Within TASK, interstitial O near the interface of orthorhombic HfO2(100) on amorphous SiO2 (0.1 Å into the orthorhombic HfO2 from interface 1, bonded to 4 Hf at charge +1, bonded to 3 Hf at charge -2) (remark: one site in one model; a metastable level in HSE06; the defect moves or rebonds away from this site; its depth differs with its charge; the same calculation in HSE06 missed its lab check) is found to have an ε(0/-1) − E_VBM (orthorhombic HfO₂) of 2.67 eV.